We ran r²SCAN on orthorhombic La3HfP4 (Cmmm, orthorhombic) and found that its mean atomic volume is 24.8 Å3/atom. We ran r²SCAN on tetragonal MnPt2Cu (P4/mmm, tetragonal) and found that its volume scaling exponent of the magnetic moment is 0.41 and its B is 195 GPa. We ran r²SCAN on monoclinic Zr5N2 (C2/c, monoclinic) and found that its volume-normalized absorption cross section of a small nanosphere in water (400–700 nm) is 17 μm²/μm³ and its volume-normalized absorption cross section of a small nanosphere in water (700–1350 nm) is 5.7 μm²/μm³. We ran r²SCAN on antiperovskite Ni3ZnC and found that its volume-normalized absorption cross section of a small nanosphere in water (400–700 nm) is 22 μm²/μm³ and its volume-normalized absorption cross section of a small nanosphere in water (700–1350 nm) is 8.0 μm²/μm³. When tetragonal Au6ZnGe (I4/mmm, tetragonal) is calculated with r²SCAN, the Au–Zn nearest-neighbor distance is 2.76 Å, the first-neighbor distance r(Au–Au) is 2.77 Å and the Au–Ge nearest-neighbor distance is 2.84 Å. We ran r²SCAN on orthorhombic ScNiSi2 (Cmcm, orthorhombic) and found that its ΔHf is -0.77 eV atom⁻¹. We ran r²SCAN on tetragonal La2Pt4GeSi3 (P-4m2, tetragonal) and found that its volume-normalized absorption cross section of a small nanosphere in water (400–700 nm) is 21 μm²/μm³ and its volume-normalized absorption cross section of a small nanosphere in water (700–1350 nm) is 6.8 μm²/μm³. We ran r²SCAN on monoclinic Zr4Nb2C3Sb3 (C2/c, monoclinic) and found that its EFG Vzz (Nb) is 3.64 ×10²¹ V/m², its (Vxx − Vyy)/Vzz at the Nb site is 0.36, its absolute value of the nuclear quadrupole coupling constant of niobium is 28.2 MHz and its Nb NQR frequency ν_NQR (highest line) is 4.65 MHz. When tetragonal Ta4Ru5Ge (P4/mmm, tetragonal) is calculated with r²SCAN, the Ru–Ge nearest-neighbor distance is 2.61 Å and the Ta–Ru nearest-neighbor distance is 2.68 Å. When tetragonal La2Cu4ZnGe3 (P-4m2, tetragonal) is calculated with r²SCAN, the imaginary part of the dielectric constant due to interband transitions at 0.5 eV is 77, the imaginary part of the dielectric constant due to interband transitions at 0.75 eV is 38, the imaginary part of the dielectric constant due to interband transitions at 1 eV is 25, the imaginary part of the dielectric constant due to interband transitions at 1.25 eV is 19, the imaginary part of the dielectric constant due to interband transitions at 1.5 eV is 14 and the imaginary part of the dielectric constant due to interband transitions at 2 eV is 14. We ran r2SCAN+rVV10 on tetragonal RbAg2PS4 (I-42m, tetragonal) and found that its mh* (ab plane) is 0.59 m_0 and its c-axis hole mass mh,c is 0.64 m_0. We ran r²SCAN on Ca2RhPt2 (Immm) and found that its free-carrier plasma energy without interband screening is 3.94 eV, its lowest principal unscreened plasma frequency is 1.62 eV, its lowest plasmon energy ħω_pl is 8.47 eV, its quasi-static Q_LSPR (−ε1/ε2) at 633 nm is 0.01, its αs (opaque sample) is 46 % and its daylight transmittance of a 10 nm film is 30 %. When tetragonal La2CrPd3As4 (P-4m2, tetragonal) is calculated with r²SCAN, the ΔHf is -0.95 eV atom⁻¹. We ran r²SCAN on hexagonal Hf4CuAlN2 (P-6m2, hexagonal) and found that its mean Bader effective charge QB of Hf is 1.53 e, its mean Bader effective charge QB of Cu is -1.32 e, its mean Bader effective charge QB of Al is -0.86 e and its mean Bader effective charge QB of N is -1.98 e. When monoclinic Cs2PdH4F10 (P2_1/c, monoclinic) is calculated with r2SCAN+SOC, the spin splitting of the valence band is 0.00 meV, the valence-band spin-splitting coefficient α is 0.00 eV Å, the SOC-induced conduction-band spin splitting is 0.00 meV and the linear spin-splitting coefficient of the conduction band is 0.00 eV Å. When tetragonal Ca2Cu3AgSb4 (P-4m2, tetragonal) is calculated with r²SCAN, the CIELAB lightness L* is 71, the a* (CIELAB colour) is -1, the color parameter b* is -6 and the CIELAB chroma C* is 6. We ran r2SCAN+rVV10 on orthorhombic GaGeCl (Cmcm, orthorhombic) and found that its occupation n_4s per Ga atom is 1.1, its occupied Ga 4s band center relative to the valence band maximum is -6.79 eV, its occupation n_4p per Ga atom is 1.4, its occupation n_4s per Ge atom is 1.2, its occupied Ge 4s band center relative to the valence band maximum is -9.11 eV and its occupation n_4p per Ge atom is 2.8. We ran r²SCAN on tetragonal Sc2MgGa (P4/mmm, tetragonal) (remark: metallic, and in good metals electrons carry most of the heat) and found that its PBEsol Wiedemann-Franz electronic thermal conductivity κel at 300 K is 23 W/(m·K), its ratio of bulk to shear moduli (K/G) is 1.69, its speed of longitudinal sound waves is 5.63 km s⁻¹, its transverse sound velocity is 3.23 km s⁻¹, its average acoustic velocity is 3.59 km s⁻¹, its ΘD is 390 K and its κ_min is 0.89 W/(m·K). When VPt5 (Cmmm) is calculated with r²SCAN, the V–Pt nearest-neighbor distance is 2.69 Å and the first-neighbor distance r(Pt–Pt) is 2.71 Å. When Li2MnBr4 (Cmmm) is calculated with r2SCAN+U shifted to the HSE06 gap, the direct-transition absorption onset at α = 1 × 10⁴ cm⁻¹ is 5.32 eV, the computed absorption onset relative to the band gap is 0.79 eV, the direct-transition absorption onset at α = 10 × 10⁴ cm⁻¹ is 5.93 eV, the direct absorption coefficient at 589 nm is 0.00 per μm and the limiting efficiency of a 0.5-micrometre-thick solar cell based on the direct absorption spectrum is 0.0 %. When orthorhombic La2ScNiIr2Sn3 (Amm2, orthorhombic) is calculated with r²SCAN, the EFG Vzz (La) is 7.02 ×10²¹ V/m², the (Vxx − Vyy)/Vzz at the La site is 0.65, the absolute value of the nuclear quadrupole coupling constant of lanthanum is 34.9 MHz, the La NQR frequency ν_NQR (highest line) is 7.15 MHz, the EFG Vzz (Sc) is 2.87 ×10²¹ V/m² and the (Vxx − Vyy)/Vzz at the Sc site is 0.93. We ran r²SCAN on Er(HSO4)3-II and found that its hole effective mass mh* at 6° from [100] is 19 m_0 and its b-axis hole mass mh,b is 32 m_0. We ran r²SCAN on monoclinic Cu3Ag (C2/c, monoclinic) and found that its imaginary part of the dielectric constant due to interband transitions at 3 eV is 6.1 and its imaginary part of the dielectric constant due to interband transitions at 5 eV is 5.0. When rhombohedral BaNi6Ga12 (R-3m, rhombohedral) is calculated with r²SCAN, the Ni–Ga nearest-neighbor distance is 2.37 Å and the Ba–Ga nearest-neighbor distance is 3.30 Å.